DFT (r2SCAN) gives tetragonal RhPt6Ge in I4mm a formation energy of -0.12 eV per atom.
HSEsol gives orthorhombic Tl3VO4 in Imm2 a calculated band gap of 3.29 eV.
the study of adsorption in HSE06 (starting from r2SCAN+rVV10's structures) predicts that the monoclinic CdZn3Sb2N6(0 0 1) surface in P2_1 has an adsorption energy of O by HSE06 of 2.36 eV, an adsorption energy of S by HSE06 of 0.00 eV and an adsorption energy of O less that of S by HSE06 of 2.36 eV.
the RPA on parting layers (on PBEsol's orbitals, with r2SCAN+rVV10's spacing and relaxation) gives monoclinic Be3ReO3N2H in Pm an exfoliation energy by the RPA of 69.9 meV/Å².
DFT (r2SCAN) predicts that Mo8Re4PdSb2 in I4/mmm has a volume of 16.4 Å³ per atom.
DFT (r2SCAN) gives monoclinic Cu2HgGeSeS3 in Cm a formation energy of -0.36 eV per atom.
r2SCAN+rVV10 gives monoclinic Ag3Al5S9 in Cc a formation energy of -0.94 eV per atom.
DFT (r2SCAN) gives FeCr3N4 in P4/mmm a volume of 9.0 Å³ per atom.
DFT (r2SCAN) predicts that orthorhombic Ni2Pt3Si3 in Pbam has a volume of 13.6 Å³ per atom.
DFT (r2SCAN) gives BaMo3(OH)S3 in P21/m a calculated band gap of 0.00 eV.
DFT (r2SCAN) gives the (10-2) surface of Ga5IrSi3O15 in P-1 (remark: perhaps lowered by a distortion) a surface energy of 1.13 J/m².
r2SCAN+rVV10 predicts that orthorhombic Li2SiSe3 in Cmc2_1 has a bulk modulus of 32 GPa.
hybrid DFT (HSE06) gives monoclinic Li12Nb4O15(O2) in Cm a calculated least direct gap of 5.25 eV, a calculated band gap with spin-orbit coupling of 5.20 eV, a density of 3.94 g/cm³ and an energy above competing phases of 45 meV/atom.
DFT (r2SCAN) predicts that BaSrTi2O6 in Fm-3m has a bulk modulus of 185 GPa.
DFT (r2SCAN) gives monoclinic Be2GeSiBN5 in C2 a shear modulus of 194 GPa and a Young's modulus of 461 GPa.
r2SCAN+rVV10 predicts that the hexagonal ZnBe3Te4(11-20) surface in P6_3mc has a surface energy of 0.48 J/m².
r2SCAN+rVV10 gives tetragonal NiRhTe in P4/nmm a formation energy of -0.05 eV per atom.
DFT (r2SCAN) gives the orthorhombic CuBe2P2N5(1 5 0) surface in C222_1 a surface energy of 1.56 J/m².
DFT (PBEsol) gives tetragonal NaCa2NTe in P4/mmm a shear modulus of 42 GPa and a Young's modulus of 100 GPa.
DFT (r2SCAN) gives tetragonal Ag5PbF8 in I-4 a density of 7.65 g/cm³, an energy above competing phases of 22 meV/atom, a cohesive energy of 3.19 eV/atom and a states at Fermi level of 0.38 per eV per atom.
DFT (r2SCAN) gives the monoclinic Na5SbO5(0 1 0) surface in C2/c an ionization energy of 4.22 eV.
PBEsol, with faces that a learned potential relaxed and DFT didn't predicts that tetragonal Pt4CdTlB2 in I-42m (face: (0 0 1)) has a formation energy of a 5 nm particle, from slabs that a learned potential relaxed and DFT didn't of 0.018 eV per atom.
DFT (r2SCAN) predicts that rhombohedral Pt3Cd7 in R3 has a bulk modulus of 60 GPa.
hybrid DFT (HSE06) predicts that orthorhombic Ti3O3N2 in Immm has a formation energy of -2.31 eV per atom.
r2SCAN+rVV10 predicts that monoclinic CsSi in C2/c has a formation energy of -0.18 eV per atom.
hybrid DFT (HSE06) gives BiAsSe3 in P21/c a calculated least direct gap of 1.27 eV and a calculated band gap with spin-orbit coupling of 0.89 eV.
DFT (r2SCAN) gives hexagonal W2N3 in P6_3/mcm a volume of 10.8 Å³ per atom.
r2SCAN+rVV10 predicts that the orthorhombic ordered In0.5Ga0.5Sb(1 1 0) surface in Pmc2_1 has an ionization energy of 4.73 eV.
r2SCAN+rVV10 gives monoclinic Mn3In2Cl8 in C2/m a density of 3.21 g/cm³, an energy above competing phases of 37 meV/atom and a cohesive energy of 3.45 eV/atom.
DFT (r2SCAN) predicts that tetragonal Zr5O4 in I4/m has a magnetic moment of 0.00 μB per atom.
DFT (r2SCAN) predicts that GaIr2O6 in P42/mnm has a shear modulus of 111 GPa and a Young's modulus of 293 GPa.
DFT (r2SCAN) gives orthorhombic MgAlTaWN4 in Pmn2_1 a density of 10.29 g/cm³, an energy above competing phases of 61 meV/atom and a cohesive energy of 6.27 eV/atom.